Calculated properties

crystal, system, theory, remark, C_Q (e²qQ/h) of ⁶⁷Zn [MHz]
amorphous In-Zn oxide (In:Zn = 1:2), "Zn atom (bonded to 4 O at 1.98 to 2.04 Å) (the higher in coupling of 2 such), defect-free, quenched sample 7", r2SCAN with semicore states, such values missed their lab check; a learned potential made the glass, -10.2
amorphous In-Zn-O with In:Zn = 1:5, "Zn atom (bonded to 4 O; 3.95 Å from the defect) at an O vacancy holding one H (charge +1; as H on metal; the missing O was bonded to 4 Zn; nearest metals Zn at 1.9 Å, Zn at 2.0 Å, Zn at 2.1 Å, Zn at 3.1 Å and Zn at 3.1 Å)", LAK on r2SCAN geometries, such values missed their lab check; a learned potential made the glass, 23.8